- ordered MgZr₀.₅Ti₀.₅N₂ [P2/m], Ta_Zr center, substitution level 1/4: DFT (r2SCAN) substitution energy 0.7 eV
- Co₂Hf₃Zn₃ [P31m], Ni_Co center, substitution level 1/6: optB88-vdW (remark: doubtful: it includes the strain energy of another functional's geometry) substitution energy -0.1 eV
- Ca₅SbSn₂ [Fmmm], In_Sn center, substitution level 1/8: hybrid DFT (HSE06) substitution energy 0.9 eV
- AlCo₂Si₂ [P3̄m1], Ir_Co center, substitution level 1/18: hybrid DFT (HSE06) (remark: doubtful: it includes the strain energy of another functional's geometry) substitution energy -0.6 eV
- ordered In₀.₂₅Ga₀.₂₅Al₀.₅P [I4̄], Si_Al center (site 2 of 2), substitution level 1/10: hybrid DFT (HSE06) (remark: doubtful: it includes the strain energy of another functional's geometry) substitution energy 2.4 eV
- chalcopyrite magnesium germanium diphosphide, Se_Mg center, substitution level 1/8: PET-OMat-S+D3(BJ) (machine-learned potential) substitution energy 2.5 eV
- AgMgSr₂ [Fm3̄m], La_Sr center, substitution level 1/16: DFT-PBEsol substitution energy -0.1 eV
- BaIrIn4 [Pmma], Ga substituting for In (next to 2 Ir), 1 in 16: r2SCAN+SOC (remark: doubtful: it includes the strain energy of another functional's geometry) substitution energy -0.3 eV
- As₄Ca₂Ni₃ [P4mm], P_As center (5-fold site), substitution level 1/16: hybrid DFT (HSE06) (remark: doubtful: it includes the strain energy of another functional's geometry) substitution energy -0.4 eV
- Ni3Ti-type Pt₃Ti, Cd_Ti center (site 2 of 2), substitution level 1/8: DFT-PBEsol substitution energy 2.3 eV
- Sr₂AlNbO₆ (strontium aluminum niobate) [Fm3̄m], Cr_Al center, substitution level 1/4: DFT-PBEsol substitution energy 2.7 eV
- Ca₃GaO [Pm3̄m], Hg_Ga center, substitution level 1/7: r2SCAN+SOC (remark: doubtful: it includes the strain energy of another functional's geometry) substitution energy -0.3 eV
- D022 NbAl3 [I4/mmm], Ta substituting for Al (site 2 of 2), 1 in 27: DFT (r2SCAN) substitution energy 2.0 eV
- Al₂WZn [I4̄m2], Ta_W center, substitution level 1/9: vdW-DF3-opt1 substitution energy -0.3 eV
- CrMo₂N₄Ru [P3̄m1], Cl_N center (next to 3 Mo and 3 Ru), substitution level 1/16: DFT-PBEsol substitution energy 2.5 eV
- pyrite-type PdN2 [Pa-3], F substituting for N, 1 in 32: SevenNet-0 (machine-learned potential) substitution energy -0.7 eV
- FeNiGa2 [P4/mmm], Zn substituting for Ga, 1 in 16: DFT-PBEsol substitution energy 0.3 eV
- In₅PtY₃ [P31m], Ge_In center (9-fold site), substitution level 1/15: DFT (r2SCAN) substitution energy -0.3 eV
- B₂CdGeO₆ [R3̄], Si_B center, substitution level 1/8: DFT-PBEsol substitution energy 1.8 eV
- NbSe₇TeW₃ [P3m1], I_Se center (site 4 of 7), substitution level 1/21: TM (remark: doubtful: it includes the strain energy of another functional's geometry) substitution energy 0.2 eV
- HLi₃O₄Te [P2₁/m], Pb_Li center (site 1 of 2), substitution level 1/12: PET-OMat-S+D3(BJ) (machine-learned potential) substitution energy 3.5 eV
- Zr2InAl [I-4m2], Ti substituting for Zr (site 1 of 2), 1 in 18: hybrid DFT (HSE06) substitution energy 0.4 eV
- CCoLa₂Pd [P4/mmm], Cd_Pd center, substitution level 1/6: hybrid DFT (HSE06) substitution energy 1.1 eV
- CdHg4Te5 [Cm], In substituting for Hg (site 2 of 2), 1 in 12: r2SCAN+rVV10+SOC (remark: doubtful) substitution energy 0.1 eV